Simulation summary

| Formula | Symmetry | Case | Functional | Remark | Result | lab value |
|---|---|---|---|---|---|---|
| GaPuRh | P-62m | - | mBEEF | not the ground state | magnetization M 1.8 Bohr magnetons per atom | - |
| L12 FeNi3 | - | - | HSE06 | - | N(E) within ~0.2 eV of E_F 0.176 states/eV per atom; spin polarization P close to the Fermi level 49.92 %; maximum spin magnetic moment on a single atom 3.561 Bohr magnetons | ordered moment 2.97 μB (Cu3Au type, for Fe, ordered, neutron diffraction) |
| Ga4O8Ti | C2/m | at 2 GPa | PBEsol | - | calculated bandgap 2.6 eV | - |
| HgPb3Sn2Te6 | C2/m | - | r2SCAN | - | average volume per atom 33 Å³/atom | - |
| Al2C2Cr3Zr | P3m1 | - | SCAN | doubtful: it includes the strain energy of another functional's geometry | formation enthalpy -0.1 eV atom⁻¹ | - |
| ReS2SeSnTe | Cm | - | rVV10 | - | N(E) within ~0.4 eV of E_F 0.406 states/eV per atom | - |
| LiSe2Ta | P63/mmc | using the LiTaS2 cell parameters | PBEsol | - | lowest optical-branch frequency at the BZ center (negative for an imaginary mode) 58.57 1/cm | - |
| AlCo2PTa2 | I-42d | - | PBEsol | - | directionally averaged hole effective mass (harmonic mean) 0.394 m0 | - |